{"formula": "hexagonal GaN", "case": "(10-10)-oriented surface, 11.0 Å thick layer", "xc": "HSE06@PBE", "theoretical smallest direct gap [eV]": 2.850, "experiment": "bulk GaN (wurtzite, P63mc): band gap 3.39 eV (298 K)"}